Computed values

r2SCAN + SOC gives C$_{12}$H$_{9}$F$_{6}$N$_{4}$P in P2$_{1}$ a valence-band spin splitting of 0.00 meV and a spin-orbit-induced spin splitting in the conduction band of 0.00 meV.

r2SCAN + SOC predicts that BaH(OH) in P4/nmm has a valence-band spin splitting of 0.00 meV, a coefficient α of the SOC-induced valence-band spin splitting of 0.00 eV Å, a spin-orbit-induced spin splitting in the conduction band of 0.00 meV and a CB spin-splitting coefficient α of 0.00 eV Å.

r2SCAN + SOC gives Na$_{2}$MgSnSe$_{4}$ in C2 a valence-band spin splitting of 5 meV, a coefficient α of the SOC-induced valence-band spin splitting of 0.14 eV Å, a spin-orbit-induced spin splitting in the conduction band of 0.00 meV and a CB spin-splitting coefficient α of 0.12 eV Å.

r2SCAN + SOC gives caesium hexafluorobismuthate in R$\bar{3}$ a valence-band spin splitting of 0.00 meV, a coefficient α of the SOC-induced valence-band spin splitting of 0.00 eV Å, a spin-orbit-induced spin splitting in the conduction band of 0.00 meV and a CB spin-splitting coefficient α of 0.00 eV Å.

r2SCAN + SOC predicts that KGeON in Pca2$_{1}$ has a valence-band spin splitting of 4 meV and a spin-orbit-induced spin splitting in the conduction band of 0.00 meV.

r2SCAN + SOC gives RbYBe$_{2}$F$_{8}$ in C2/m a valence-band spin splitting of 0.00 meV, a coefficient α of the SOC-induced valence-band spin splitting of 0.00 eV Å, a spin-orbit-induced spin splitting in the conduction band of 0.00 meV and a CB spin-splitting coefficient α of 0.00 eV Å.

r2SCAN + SOC predicts that NaAlSbH in R-3m has a valence-band spin splitting of 0.00 meV, a coefficient α of the SOC-induced valence-band spin splitting of 0.00 eV Å, a spin-orbit-induced spin splitting in the conduction band of 0.00 meV and a CB spin-splitting coefficient α of 0.00 eV Å.

r2SCAN + SOC predicts that LaAgSn$_{2}$Se$_{4}$ in P2/m has a valence-band spin splitting of 0.00 meV, a coefficient α of the SOC-induced valence-band spin splitting of 0.00 eV Å, a spin-orbit-induced spin splitting in the conduction band of 0.00 meV and a CB spin-splitting coefficient α of 0.00 eV Å.

r2SCAN + SOC predicts that PdN$_{2}$O$_{2}$ in R$\bar{3}$m has a valence-band spin splitting of 0.00 meV, a coefficient α of the SOC-induced valence-band spin splitting of 0.00 eV Å, a spin-orbit-induced spin splitting in the conduction band of 0.00 meV and a CB spin-splitting coefficient α of 0.00 eV Å.

r2SCAN + SOC predicts that SrSe2 in C2/c has a valence-band spin splitting of 0.00 meV, a coefficient α of the SOC-induced valence-band spin splitting of 0.00 eV Å, a spin-orbit-induced spin splitting in the conduction band of 0.00 meV and a CB spin-splitting coefficient α of 0.00 eV Å.

r2SCAN + SOC gives RbGaCl4 in Pnma a valence-band spin splitting of 0.00 meV, a coefficient α of the SOC-induced valence-band spin splitting of 0.00 eV Å, a spin-orbit-induced spin splitting in the conduction band of 0.00 meV and a CB spin-splitting coefficient α of 0.00 eV Å.

r2SCAN + SOC predicts that Ag$_{8}$SeF$_{6}$ in R$\bar{3}$ has a valence-band spin splitting of 0.00 meV, a coefficient α of the SOC-induced valence-band spin splitting of 0.00 eV Å, a spin-orbit-induced spin splitting in the conduction band of 0.00 meV and a CB spin-splitting coefficient α of 0.00 eV Å.